Computed values

1. AlCTaTi(10-10) surface (P-3m1, No. 164), film thickness 10.7 Å: GGA-PBE DOS near EF (about ±0.2 eV) 0.601 states/eV per atom
2. Al6C3N2 (R-3m, No. 166), Si substituting for N, 1/6 substitution: GGA-PBE (remark: doubtful) ΔE_sub 5.1 eV
3. Al3As4In2Sb (R3m, No. 160), neutral In vacancy (next to 3 As and 1 Sb), supercell size: 30 atoms: GGA-PBE (remark: doubtful) total spin magnetic moment of the cell 0.009 μ_B, largest atomic spin magnetic moment 0.002 μ_B
4. AlN2Sc(110) surface (P4/mmm, No. 123), film thickness 8.6 Å: SCAN (remark: doubtful: it includes the strain energy of another functional's geometry) surface energy γ 1.1 J m-2
5. NbMoS2Se2 (P-6m2), neutral S vacancy, 24-atom cell, from the pure elements: PET-OMAD-S (machine-learned potential) (remark: doubtful: it includes the strain energy of another functional's geometry) defect formation energy 2.8 eV
6. trirutile F6Li2Ti(001) surface, film thickness 13.6 Å: r²SCAN ⟨dNN⟩ 1.888 Å, height difference between the highest and lowest nuclei in the film 11.57 Å, shortest interatomic distance 1.855 Å
7. Li2NbO6Ta (R3, No. 146), neutral Ta vacancy, supercell size: 40 atoms: WC calculated largest eigenvalue gap in the neighborhood of the Fermi level 2.012 eV, calculated energy gap between occupied and unoccupied states 0.000 eV
8. InSn3 (Pm-3m, No. 221), neutral C interstitial, In-rich limit, 32-atom supercell: GGA-PBE (remark: doubtful) defect formation energy 2.6 eV
9. CdO6Ti2Zn (R3, No. 146): GGA-PBE (remark: doubtful) reciprocal of the direction-averaged inverse hole effective mass 1.747 m_e
10. Al2InMgSi2 (Pmn2_1, No. 31), Sb substituting for Si (next to 4 Al, 2 In and 3 Mg), 1/8 substitution: r²SCAN DOS near EF (about ±0.4 eV) 0.315 states/eV per atom
11. CdZrO3 (R32): MACE-MPA-0 (machine-learned potential) V/N 14 Å^3/atom
12. NbP (P-6m2, No. 187): GGA-PBEsol DOS near EF (about ±0.4 eV) 0.301 states/eV per atom
13. AgAlCu(11-20) surface (P3m1, No. 156), film thickness 7.0 Å: GGA-PBEsol WF 4.3 eV
14. IIn (Cmcm, No. 63): GGA-PBE calculated band gap 1.2 eV
15. GePd2Si (Pmn2_1, No. 31), In substituting for Ge, 25% In substitution: r²SCAN DOS near EF (about ±0.4 eV) 0.252 states/eV per atom
16. Si4TaTi(010) surface (P2_1/m, No. 11), film thickness 3.6 Å: rSCAN (remark: doubtful: it includes the strain energy of another functional's geometry) surface energy γ 1.6 J m-2